* short-circuited capacitor of tetragonal P4mm KNbO3(001) with VN(001) electrodes, 17 cation planes thick, ending in KO, rock-salt VN strained to fit the film, started as one domain, polarity named as it started, planes counted from the interface that the polarization points away from: r²SCAN+rVV10 (remark: not checked against measurements; the film split into two opposed domains, so its polarization and field are only means) out-of-plane polar cation–anion displacement in cation layer 13 -0.10 angstrom, out-of-plane polar cation–anion displacement in cation layer 14 -0.18 angstrom, out-of-plane polar cation–anion displacement in cation layer 15 -0.16 angstrom, out-of-plane polar cation–anion displacement in cation layer 16 -0.25 angstrom, out-of-plane polar cation–anion displacement in cation layer 17 -0.50 angstrom
* tetragonal (P4mm) BaTiO3(001) sandwiched between short-circuited Pt(001) electrodes, 17 cation monolayers, TiO2 terminal planes, fcc Pt electrodes at the film's in-plane lattice, atomically sharp monodomain model, top-interface terminating cations all swapped for Nb, P↑ (toward the top interface), planes indexed from the bottom: r²SCAN+rVV10 (remark: not checked against measurements) out-of-plane polar cation–anion displacement in cation layer 13 0.15 angstrom, out-of-plane polar cation–anion displacement in cation layer 14 0.14 angstrom, out-of-plane polar cation–anion displacement in cation layer 15 0.15 angstrom, out-of-plane polar cation–anion displacement in cation layer 16 0.14 angstrom, out-of-plane polar cation–anion displacement in cation layer 17 0.37 angstrom
* (001)-oriented tetragonal P4mm PbTiO3 sandwiched between a SrO-terminated SrRuO3(001) bottom electrode and a SrO-terminated SrVO3(001) top electrode, electrodes shorted, 17 cation planes thick, ending in TiO2, cubic perovskite SrRuO3 and cubic perovskite SrVO3 strained to fit the film, abrupt single-domain model, polarized away from the top interface, reached by spontaneous reversal from the opposite polarity, planes counted from the interface that the polarization points away from: r²SCAN+rVV10 (remark: not checked against measurements) out-of-plane polar cation–anion displacement in cation layer 13 0.22 angstrom, out-of-plane polar cation–anion displacement in cation layer 14 0.27 angstrom, out-of-plane polar cation–anion displacement in cation layer 15 0.22 angstrom, out-of-plane polar cation–anion displacement in cation layer 16 0.27 angstrom, out-of-plane polar cation–anion displacement in cation layer 17 0.18 angstrom
* a shorted capacitor of tetragonal (P4mm) PbTiO3 (001) between Cu(001) electrodes, 16 cation planes thick, ending in TiO2 below and PbO above, fcc Cu strained to fit the film, abrupt single-domain model, polarized toward the top interface, planes counted from the interface that the polarization points away from: r²SCAN+rVV10 (remark: not checked against measurements; the electrode is strained by up to 8.7%) out-of-plane polar cation–anion displacement in cation layer 13 0.31 angstrom, out-of-plane polar cation–anion displacement in cation layer 14 0.41 angstrom, out-of-plane polar cation–anion displacement in cation layer 15 0.31 angstrom, out-of-plane polar cation–anion displacement in cation layer 16 0.39 angstrom
* tetragonal (P4mm) KNbO3(001) sandwiched between short-circuited Fe(001) electrodes, film 17 cation planes thick, KO-terminated on both sides, bcc Fe strained to fit the film, abrupt interfaces and a single domain, plane 1 next to the interface P points away from: r²SCAN+rVV10 (remark: not checked against measurements) out-of-plane polar cation–anion displacement in cation layer 13 0.05 angstrom, out-of-plane polar cation–anion displacement in cation layer 14 0.09 angstrom, out-of-plane polar cation–anion displacement in cation layer 15 0.03 angstrom, out-of-plane polar cation–anion displacement in cation layer 16 0.09 angstrom, out-of-plane polar cation–anion displacement in cation layer 17 -0.22 angstrom